Calculated properties

[DFT (r2SCAN)] amorphous form of InGaZnO₄, Zn atom (bonded to 4 O; 3.84 Å from the defect) at an O vacancy (charge +2; the missing O was bonded to 2 Ga and 1 Zn; nearest metals Zn at 1.8 Å, Ga at 2.2 Å, Ga at 2.3 Å, Zn at 2.9 Å and Zn at 3.4 Å) (remark: not checked against measurements; a learned potential made the glass; without the cell's charged background, about 0.2 eV higher per unit of positive charge; with the core hole its sign may differ): initial-state Zn 1s core-level shift (CLS) from the mean Zn binding energy in the defect-free film = -0.09 eV, Zn 1s BE shift (initial state only, same atom, defective minus pristine) = -0.13 eV